tetragonal Mo3Si3Ti2 [I4/m]; r²SCAN+rVV10; plasma frequency maximized over polarization directions 2.77 eV
trigonal CCl2Nb2Pb [P-3m1]; PBEsol; magnetic moment 0.00 Bohr magnetons per atom